Calculated properties

1. polar o-phase (Pca21) Hf0.5Zr0.5O2 (001) film with 6 layers of metal ions and vacuum on both sides, after uptake of 2 HF on each of the two surfaces of a 26 Å² cell, polar axis [001], Hf and Zr occupying alternate planes, face polarity assigned from the original cut: LDA on r2SCAN+rVV10 geometries (remark: not checked against measurements; the film left that phase as it relaxed, and what it became depends on the search; rough, as the bare film leaves this phase) energy change from the bare film (per HF taken up, negative if favorable) -2.637 eV
2. polar o-phase (Pca21) ZrO2 (101) film with 8 layers of metal ions and vacuum on both sides, polar axis ∥ c, double-sided H2O adsorption at 5 per 37 Å² per face: LDA on r2SCAN+rVV10 geometries (remark: the same calculation in r2SCAN+rVV10 missed its lab check; includes the effect of the field from its faces' net charge; it may have no barrier to the lower form; only metastable) energy change from the bare film (per H2O taken up, negative if favorable) -1.488 eV